With r²SCAN molecular dynamics, we obtain for the recoil ejection of O from the surface of (100)-oriented aluminum with 0.8 × 10¹⁴ oxygen atoms/cm² added to its bare surface (outward normal impulse on an outermost oxygen atom bound to the surface via 3 aluminum neighbors, recoil energy 9.129 eV, one trajectory in a 1.27 nm² simulation cell at 0 K) a ΔE$_{pot}$ at 61.21 fs of 7.68 eV.

Calculations on the aqueous conversion of [Pb(NH3)2(H2O)3]²⁺ (square pyramidal, singlet) to [Pb(NH3)2(H2O)2]²⁺ (seesaw, singlet) (balanced with H2O(l)) with ωB97M-V/SMD//B3LYP-D4 with 12 explicit outer waters and a learned potential's vibrations (remark: not checked against measurements; unsure by about 10 kJ/mol) yield a standard ΔG at 25 °C of 10.0 kJ mol⁻¹.

Calculations on polar orthorhombic (Pca21) HfO$_{2}$ with N on 3.12% of the anion sites and compensating vacancies on 1.56% of the O sites (single-domain (001)-oriented film, -2% biaxial strain, Hf$_{32}$O$_{61}$N$_{2}$ supercell, axis 1 along the long axis, axis 3 along the polarization referenced to fluorite) with r²SCAN+rVV10 (remark: not checked against measurements) yield an elastic stiffness C$_{11}$ of 477 GPa, an elastic stiffness C$_{22}$ of 424 GPa, an elastic stiffness C$_{33}$ of 450 GPa, an elastic stiffness C$_{23}$ of 160 GPa, an elastic stiffness C$_{13}$ of 148 GPa and an elastic stiffness C$_{12}$ of 209 GPa.

Calculations on an O atom (bonded to 3 Ga at 1.84 to 2.27 Å) in a-InGaO (In:Ga = 1:1) (undefected host, quenched structure no. 7) with LAK on r²SCAN geometries (remark: such values missed their lab check; a learned potential made the glass) yield a NQCC C_Q for ¹⁷O of 4.23 MHz.

With HSE06 at r²SCAN's lattice, we obtain for P on Ga's site in zinc-blende GaP in F-43m (charge 0, C3v symmetry) an average P–P bond length over 3 bonds to the defect P in a 64-site supercell with one k-point of 2.221 Å.

Calculations on a Ga atom (bonded to 5 O; 2.40 Å from the defect) at interstitial H (charge +1; as a hydroxyl; nearest metals Ga at 2.4 Å, Zn at 2.5 Å, Ga at 2.6 Å, Ga at 3.0 Å and Ga at 3.1 Å) in a-GaZnO (Ga:Zn = 2:1) with r²SCAN (remark: such values missed their lab check; a learned potential made the glass) yield a ⁷¹Ga quadrupolar coupling constant C_Q of -18.8 MHz and an asymmetry η$_{Q}$ of the quadrupole coupling tensor of 0.48.

Calculations on the reaction Si-H* + InCl3 → Si-InCl2* + HCl (ligand exchange on a hydrogen-ended surface) on Si(100)-(2×1), with one H on each dimer atom (1.18 nm² cell) with transition-state theory on HSE06-D3(BJ)//r²SCAN+rVV10 with a ωB97M-V cluster correction (remark: not checked against measurements; a higher saddle may lie on the way; other bonds change too) yield a base-10 logarithm of the forward reaction rate constant (s⁻¹) from the adsorbed complex at 300 °C of 1.7 and a base-10 logarithm of the forward reaction rate constant (s⁻¹) from the adsorbed complex at 400 °C of 3.4.

With HSE06 on r²SCAN geometries, we obtain for an O atom (bonded to 1 Ga and 2 Zn; 3.02 Å from the defect) at an O vacancy holding one H (charge +1; as H on metal; the missing O was bonded to 2 Ga and 1 Zn; nearest metals Ga at 1.8 Å, Ga at 1.9 Å, Zn at 2.2 Å, Ga at 2.9 Å and Zn at 3.4 Å) in amorphous In-Ga-Zn oxide (In:Ga:Zn = 1:3:2) (remark: such values missed their lab check; a learned potential made the glass) a NQCC C_Q for ¹⁷O of 4.94 MHz.

With r²SCAN ΔSCF on r²SCAN+rVV10 geometries, we obtain for a C atom (in C3H8N; bonded to 3 H and N) of the adsorbed product of the step Hf(NEtMe)4 → Hf(NEtMe)3* + NEtMe* on bare α-quartz SiO2(0001), closed by siloxane bridges (coverage 0.70 per nm²) (remark: not checked against measurements; the product may have lower forms) a carbon 1s core-electron binding-energy shift relative to C bonded to 3 H and N in gaseous Hf(NEtMe)4, averaged over 4 such atoms of 0.82 eV, an initial-state C 1s chemical shift relative to C bonded to 3 H and N in gaseous Hf(NEtMe)4, averaged over 4 such sites of 1.49 eV and a ΔE$_{FS}$(C 1s) vs. ⟨C(3 H, N)⟩ over 4 atoms in Hf(NEtMe)4(g) of -0.67 eV.

Calculations on a neutral Te atom on Si's site in clean silicon (001) 2×1 surface under an equibiaxial in-plane strain of −1.5% (surface supercell of 2.29 nm²) with HSE06-D3(BJ)//r²SCAN+rVV10 (remark: r2SCAN+rVV10 missed its lab check; includes a rearrangement of the surface; its electronic state is in doubt; may include the trapping of the dopant's carrier) yield an energy of the atom in the outermost layer relative to the ninth layer of -3.68 eV, a segregation energy from the ninth to the third atomic layer (under a dimer row), negative if favourable of -1.14 eV and a segregation energy from the ninth to the fourth atomic layer (under a dimer row), negative if favourable of -1.24 eV.

With r²SCAN+rVV10, we obtain for the band of the antisymmetric Si-N stretch of NH bonded to two Si (the higher in wavenumber of 2 such; one mode per cell) at the reacting site after the step N-H* + Si(nPr)Cl3 → N-Si(nPr)Cl2* + HCl on β-Si3N4(0001) with 6.0 NH2 and 6.0 NH per nm² (1.5 nm² cell) (remark: not checked against measurements; the product may have lower forms) an infrared intensity per cell for polarization perpendicular to the surface of 120 km/mol.

Calculations on a Re$_\text{Hf}$ center in ordered Hf$_{0.5}$Zr$_{0.5}$O$_{2}$ in P2$_{1}$, #4 (atomically ordered alloy) with r²SCAN (remark: the spin is unsure) yield a no. of unpaired e⁻ (charge -5) of 0.0, a local magnetic moment on the Re atom in charge state +2, within its PAW sphere of 0.80 Bohr magnetons, a local magnetic moment on the Re atom in charge state +1, within its PAW sphere of 1.62 Bohr magnetons, a local magnetic moment on the Re atom in charge state 0, within its PAW sphere of 2.47 Bohr magnetons and a local magnetic moment on the Re atom in charge state -1, within its PAW sphere of 1.78 Bohr magnetons.

With LAK with a full core hole on r²SCAN geometries, we obtain for an O atom (neighbours Zn at 1.88 Å (which has 4 O), Zn at 1.91 Å (3 O), Zn at 1.93 Å (4 O)) in a-GaZnO (Ga:Zn = 1:2) (pristine structure from quench run 4, 1 eV line broadening, absolute energy scale set by the measured peak of ZnO) (remark: such values missed their lab check; a learned potential made the glass) a X-ray absorption onset E$_{onset}$ at the O K edge (0.25 Mb criterion) of 531.65 eV, an E$_{centroid}$ (O K-edge XAS, 528–548 eV) of 538.35 eV, an energy position of peak 1 of 4 in the O K-edge X-ray absorption near-edge structure of 533.8 eV, an absorption peak position E$_{peak}$ at the O K edge (peak 2 of 4) of 541.9 eV, an energy position of peak 3 of 4 in the O K-edge absorption spectrum of 544.1 eV and an O K-edge XAS peak position (4th of 4 peaks) of 546.9 eV.

With r²SCAN, we obtain for an O atom (bonded to 1 In and 3 Zn; 3.46 Å from the defect) at interstitial H (charge -1; as a hydroxyl; nearest metals Zn at 2.4 Å, In at 2.5 Å, Zn at 2.6 Å, Zn at 3.0 Å and In at 3.0 Å) in amorphous multicomponent oxide with In, Ga and Zn cations in a mole ratio of 2:1:2 (remark: such values missed their lab check; a learned potential made the glass; it may ionize in a larger cell; metals trap two of the electrons, and in HSE06 such forms are almost never as stable as charge +1; includes a lasting rearrangement of the glass) a NQCC C_Q for ¹⁷O of -1.76 MHz and an asymmetry η$_{Q}$ of the quadrupole coupling tensor of 0.24.

Calculations on a Ga atom (bonded to 4 O; 3.40 Å from the defect) at an O vacancy with two H 3.9 and 4.1 Å away (charge 0; as two H on metals; the missing O was bonded to 3 Ga; the metals nearest to the vacant site are Ga at 2.1 Å, Ga at 2.1 Å, Ga at 2.8 Å, Ga at 2.9 Å and Ga at 2.9 Å) in amorphous In-Ga oxide (In:Ga = 1:5) with r²SCAN (remark: not checked against measurements; a learned potential made the glass; includes a lasting rearrangement of the glass; with the core hole its sign may differ) yield a Ga 1s XPS binding energy shift (initial-state approximation) referenced to the mean of all Ga sites in the defect-free film of 0.11 eV and an initial-state ΔBE(Ga 1s) vs. the same atom without the defect of 0.14 eV.

With r²SCAN-D4/SMD//B3LYP-D4, we obtain for Si–O bond cleavage in Si(OH)$_{2}$F-OSi(OH)$_{3}$ (a cluster model of SiO$_{2}$) by H$_{3}$PO$_{4}$ in aqueous solution (plus 4 explicit H2O, etchant conc. 1 M, proceeding associatively) (remark: this method missed its lab check; the change with temperature is unreliable) a log10 of the pseudo-first-order Eyring rate constant per bond in s⁻¹ at 80 °C and 1 mol/L etchant of 3.5 and a log10 of the pseudo-first-order Eyring rate constant per bond in s⁻¹ at 160 °C and 1 mol/L etchant of 2.8.

Calculations on vacancy-compensated Ho-doped ZrO$_{2}$ in the antipolar Pbca structure, 18.8% Ho on cation sites, 4.69% V_O on O sites (zero stress, one Zr$_{26}$Ho$_{6}$O$_{61}$ special quasirandom structure (SQS)) with r²SCAN (remark: not checked against measurements; the polar phase is strongly distorted; a more distorted form of the stress-free polar phase is lower; the antipolar phase is strongly distorted; a more distorted form of the stress-free antipolar phase is lower) yield a relative energy with respect to the ferroelectric Pca2_1 phase of -8.8 meV per formula unit.

Calculations on a Hf adatom on Rh(110) with RPBE (remark: the same calculation in r2SCAN+rVV10 missed its lab check on barriers; the adatom is metastable, as it's lower once it enters or rearranges the surface) yield an activation energy for adatom hopping along the easiest direction of 0.265 eV, a hopping barrier in the direction with the second-lowest diffusion barrier of 1.616 eV and an energy barrier for the exchange mechanism with a surface atom of 0.379 eV.

With r²SCAN+rVV10, we obtain for a 2D Al$_{2}$O$_{3}$ monolayer of the α-In$_{2}$Se$_{3}$ structure type (relaxed from a polar seed structure with metal-anion tetrahedra below and octahedra above) (remark: not checked against measurements; another form is lower than the polar one) a thickness between the outermost atomic planes of 4.23 Å, a Δz of the middle anion above the metals' average of 0.203 Å, a vertical 2D polarization (up is positive) of -36.89 pC/m and a step in the planar-averaged electrostatic potential, upper vacuum minus lower of -4.166 V.

With detailed balance with unit sticking on rev-vdW-DF2, we obtain for CH3 adsorbed on Ir(100) (remark: this method missed its lab check on binding energies) a log10 of the desorption rate constant in s⁻¹ at 200 °C of -7.7, a log10 of the desorption rate constant in s⁻¹ at 300 °C of -3.5 and a log10 of the desorption rate constant in s⁻¹ at 400 °C of -0.5.

Calculations on a Ru atom (bonded to H and 6 C, and to 2 Si and Ni of the surface) of intact adsorbed Ru(EtCp)2 on clean NiSi(010) (Pnma setting, b the shortest axis) (θ = 0.44 nm⁻²) with r²SCAN+rVV10 (remark: the thin slab distorts; the surface is metastable, as it has a lower form; partly dissociated, with a bond stretched by over 18%) yield a length of the Ru–H bond of 1.83 Å, a length of the shortest ruthenium–carbon bond of 2.21 Å, a Ru-C bond length (max) of 2.32 Å, a smallest r(Ru–Si) to a substrate atom of 2.34 Å, a maximum bond length r$_{max}$(Ru–Si_surf) of 2.42 Å and an adsorbate–substrate bond distance d(Ru–Ni) of 2.95 Å.

Calculations on In on Hf's site next to interstitial Cu in monoclinic HfO2 in P21/c (charge -1, spin 1/2, about C1 symmetry, nucleus: O with 4 Hf at 2.12 to 2.30 Å, 2.89 Å from the atom with the most spin) with r²SCAN on HSE06 geometries (remark: this charge is never the stable one; in a test radical the isotropic part was over 25% off the all-electron value) yield a ¹⁷O isotropic hyperfine coupling constant of -18.7 MHz and a ¹⁷O anisotropic hfi parameter (A∥ − a)/2 of -7.38 MHz.

With rev-vdW-DF2, we obtain for iridium replacing one silicon atom 4.5 Å beneath the tetragonal MoSi$_{2}$(110) surface terminated by molybdenum and silicon a height h of Ir above the top atoms of the bare surface of -4.52 Å, an Ir displacement from the ideal lattice site of 0.20 Å, a nearest-neighbor Ir–Si distance of 2.49 Å, a nearest-neighbor Ir–Mo distance of 2.56 Å, a Bader effective charge of Ir of -1.07 e and a largest shift in a host atom's position of 0.12 Å.

Calculations on the reaction P-O + HBr → P-Br + H-O of one molecule with one P-O bond in BPSG oxide with atomic ratios B/Si = 3/14 and P/Si = 2/14 (simulation cell Si$_{28}$B$_{6}$P$_{4}$O$_{75}$) (single typical site, bond length 1.58 Å, target P coordination: 4 O, leaving O coordination: 1 B and 1 P, angle to the bond at O: 140°) with r²SCAN+rVV10 (remark: this method missed its lab check on reaction energies; the glass is a bond-switching model; other bonds change too) yield a Gibbs free energy of reaction at 25 °C with each gas at 1 bar of 1.12 eV, a Gibbs free energy of reaction at 400 °C with each gas at 1 bar of 1.68 eV and a Gibbs free energy of reaction at 900 °C with each gas at 1 bar of 2.40 eV.

Calculations on a Ru$_\text{Zr}$ center in monoclinic zirconia in P2$_{1}$/c, #14 (charge +2, spin 1, about C1 symmetry, nucleus: Zr with 7 O at 2.04 to 2.27 Å, 3.45 Å from the atom with the most spin) with DD-PBE0 on HSE06 geometries (remark: hardly checked against measurements for such a metal; the ground state is unsure; the isotropic part is numerically unsure by about 3 MHz; the isotropic part lacks core polarization) yield a ⁹¹Zr isotropic hyperfine coupling constant of -5.09 MHz.

With r²SCAN + harmonic transition-state theory, we obtain for N migration by the interstitial mechanism in Mo2C in Pbcn (at rest N takes a site of C and pushes that atom out, in the fastest direction, along [001], under 1 bar of N2, as if the solution stayed dilute and no compound formed) (remark: not checked against measurements; the lowest interstitial has a host atom off its site, which may take a high barrier to reach; in the undisturbed crystal it would dissolve less, bind to vacancies more strongly and perhaps move faster; one saddle of the network is mostly a move of host atoms, with an assumed prefactor; reaching this path from the most stable site may cost more) a common logarithm of the permeability coefficient in atoms per metre per second at 100 °C of -11.1, a common logarithm of the permeability coefficient in atoms per metre per second at 400 °C of 1.8 and a common logarithm of the permeability coefficient in atoms per metre per second at 800 °C of 7.9.

Calculations on an ordered monolayer of the carboxylic acid C12H25NO2 (R-COOH → RCOO* + ½ H2, R = 11-aminoundecyl) on (111) face of bare nickel (4.81 molecules/nm², 1 per cell) with rev-vdW-DF2 (remark: this kind of calculation missed its lab check; such changes were mostly too negative) yield a work function shift relative to the uncoated surface of -2.42 eV.

Calculations on diffusion of the interstitial N along the coincidence interface of RhAl(110) with O-terminated α-quartz SiO2(0001) (10:6 surface unit cells, twist angle 0°, in-plane strain in SiO$_{2}$ of 0.9% and -1.1%) with r²SCAN (remark: this method missed its lab check; an idealized interface; metastable, as the host can rebuild around the defect) yield an E$_{m}$ along [001] of 2.22 eV, an E$_{m}$ along [1$\bar{1}$0] of 2.17 eV, a minimum migration barrier over directions, relative to the bulk value of 1.94 eV and a migration barrier in the easiest direction minus the bulk's, plus the segregation energy of -1.29 eV.

With ωB97M-V//ωB97X-D3(BJ), we obtain for the reactant complex of the gas-phase ligand exchange Ni(acac)2 + SiH(CH3)3 → NiH(acac) + Si(CH3)3(OC(CH3)(CHC(CH3)(O))) (triplet; acac: acetylacetonate) (remark: not checked against measurements; a ground state's spin is unsure) an enthalpy minus the summed enthalpies of the isolated reactants, all at 298 K of -29.5 kJ mol⁻¹.

With r²SCAN, we obtain for a Li$_\text{Ga}$-Sn$_\text{Ga}$ pair in GaN (gallium nitride) (charge -1, Cs symmetry, local vibrational mode: the 9th highest of 9, in a phonon gap) a tilt of the defect Li atom's oscillation direction away from the c-axis of 24 °.

With optB88-vdW//rev-vdW-DF2, we obtain for MoF$_{5}$* → MoF$_{4}$* + F* on Si-terminated Mo$_{3}$Si(110) with 8.9 Si/nm² preadsorbed (A = 1.35 nm²) (remark: the same calculation in rev-vdW-DF2 missed its lab check on clean surfaces' barriers) a forward activation barrier from the adsorbed reactant of 0.24 eV, an apparent activation barrier, referenced to the gas-phase reactant of -1.74 eV and a transition-state energy relative to that on the clean surface, both referenced to the gas phase of 0.95 eV.

With LAK on r²SCAN geometries, we obtain for Zn$_{2}$SnO$_{4}$ (P$_{4122}$) with 12.5% Zr substitution for Sn (1.5×10²¹ cm⁻³) (neutral dopants in a periodic supercell, undoped r2SCAN lattice parameters, without SOC) (remark: not checked against measurements) a ΔE$_{V}$ on doping (host-core aligned) of -0.011 eV, a spectral weight retained by the valence band edge of 99 %, a Zr character at the top of the valence band of 0.1 %, a shift of the conduction band minimum on doping, referenced to the host atomic cores of 0.168 eV, a Bloch spectral weight of the CB edge of 93 % and a Zr contribution to the conduction band minimum of 0.7 %.